DFT results

| formula | case | theory | remark | result |
|---|---|---|---|---|
| aluminum and tantalum co-doped Hf0.5Zr0.5O2, monoclinic P21/c polymorph, 3.12% and 3.12% of cation sites respectively | fully relaxed, single Hf15Zr15AlTaO64 SQS | r2SCAN+rVV10 | - | mean Z* of Al 3.51 e; mean Z* of Hf 5.18 e; mean Z* of Zr 5.25 e; mean Z* of Ta 6.21 e; mean Z* of O -2.60 e |
| wurtzite AlN with 8.33% Ca and 8.33% Hf on the cation sublattice | (0001) film, +1% biaxial strain, one Al40Ca4Hf4N48 SQS | r2SCAN+rVV10 | - | mean basal-plane Born effective charge of Al (⊥ c) 2.58 e; mean BEC of Al along c 2.73 e; mean basal-plane Born effective charge of Ca (⊥ c) 2.14 e; mean BEC of Ca along c 2.32 e; mean basal-plane Born effective charge of Hf (⊥ c) 3.54 e; mean BEC of Hf along c 4.13 e |
| Hf0.5Zr0.5O2 (polar orthorhombic, No. 29) doped with Al and Ta on 12.5% and 12.5% of the cation sites respectively | fully relaxed, single Hf12Zr12Al4Ta4O64 SQS | r2SCAN+rVV10 | - | mean Z* of Al 3.38 e; mean Z* of Hf 5.25 e; mean Z* of Zr 5.29 e; mean Z* of Ta 6.15 e; mean Z* of O -2.57 e |
| wurtzite-type AlN with indium on 25% of the cation sites, segregated to every second (0001) plane | no external stress, supercell composition Al36In12N48 | r2SCAN+rVV10 | - | mean basal-plane Born effective charge of Al (⊥ c) 2.56 e; mean BEC of Al along c 2.73 e; mean basal-plane Born effective charge of In (⊥ c) 2.67 e; mean BEC of In along c 2.76 e; mean basal-plane Born effective charge of N (⊥ c) -2.59 e; mean BEC of N along c -2.74 e |
| wurtzite AlN with 12.5% Li and 12.5% Ta on the cation sublattice | fully relaxed, single Al36Li6Ta6N48 SQS | r2SCAN+rVV10 | the gap is narrow, which makes responses unsure | mean basal-plane Born effective charge of Al (⊥ c) 2.61 e; mean BEC of Al along c 2.86 e; mean basal-plane Born effective charge of Ta (⊥ c) 4.15 e; mean BEC of Ta along c 4.92 e; mean basal-plane Born effective charge of Li (⊥ c) 0.95 e; mean BEC of Li along c 1.01 e |
| wurtzite AlN with 16.7% Zn and 16.7% Si on the cation sublattice | (0001) film, -1% biaxial strain, one Al32Zn8Si8N48 SQS | r2SCAN+rVV10 | - | mean basal-plane Born effective charge of Al (⊥ c) 2.59 e; mean BEC of Al along c 2.72 e; mean basal-plane Born effective charge of Zn (⊥ c) 1.76 e; mean BEC of Zn along c 1.90 e; mean basal-plane Born effective charge of Si (⊥ c) 3.13 e; mean BEC of Si along c 3.22 e |
| wurtzite AlN with 8.33% Mg and 8.33% Zr on the cation sublattice | (0001) film, +1% biaxial strain, one Al40Mg4Zr4N48 SQS | r2SCAN+rVV10 | - | mean basal-plane Born effective charge of Al (⊥ c) 2.57 e; mean BEC of Al along c 2.74 e; mean basal-plane Born effective charge of Mg (⊥ c) 1.83 e; mean BEC of Mg along c 2.08 e; mean basal-plane Born effective charge of Zr (⊥ c) 3.79 e; mean BEC of Zr along c 4.25 e |
| wurtzite-type AlN with lanthanum on 25% of the cation sites, segregated to every second (0001) plane | no external stress, supercell composition Al36La12N48 | r2SCAN+rVV10 | - | mean basal-plane Born effective charge of Al (⊥ c) 2.64 e; mean BEC of Al along c 2.72 e; mean basal-plane Born effective charge of La (⊥ c) 4.00 e; mean BEC of La along c 3.57 e; mean basal-plane Born effective charge of N (⊥ c) -2.98 e; mean BEC of N along c -2.93 e |
| wz-AlN with a cation-site In concentration of 16.7% | (0001) film, -1% biaxial strain, one Al40In8N48 SQS | r2SCAN+rVV10 | - | mean basal-plane Born effective charge of Al (⊥ c) 2.55 e; mean BEC of Al along c 2.68 e; mean basal-plane Born effective charge of In (⊥ c) 2.64 e; mean BEC of In along c 2.85 e; mean basal-plane Born effective charge of N (⊥ c) -2.57 e; mean BEC of N along c -2.71 e |
| orthorhombic Pca2_1 HfO2 with Al and Ce on 6.25% and 3.12% of the cation sites and compensating V_O on 1.56% of the O sites | fully relaxed, single Hf29Al2CeO63 SQS | r2SCAN+rVV10 | - | mean Z* of Al 3.42 e; mean Z* of Hf 5.18 e; mean Z* of Ce 5.34 e; mean Z* of O -2.58 e |
| tetragonal P42/nmc HfO2 with Al substituting 6.25% of the cation sites and charge-compensating vacancies on 1.56% of the O sites | film constrained in plane to the (001) net of the polar phase, biaxially strained by -1%, own lowest-energy orientation, alloy modeled by one Hf30Al2O63 SQS | r2SCAN+rVV10 | the tetragonal cell is distorted, and is tetragonal only on average | mean Z* of Al 3.09 e; mean Z* of Hf 5.18 e; mean Z* of O -2.56 e |
| wz-Al0.67Sc0.33N with a cation-site Ga concentration of 16.7% | (0001) film, 0% biaxial strain, one Al24Sc16Ga8N48 SQS | r2SCAN+rVV10 | - | mean basal-plane Born effective charge of Al (⊥ c) 2.65 e; mean BEC of Al along c 2.73 e; mean basal-plane Born effective charge of Sc (⊥ c) 3.01 e; mean BEC of Sc along c 3.27 e; mean basal-plane Born effective charge of Ga (⊥ c) 2.66 e; mean BEC of Ga along c 2.86 e |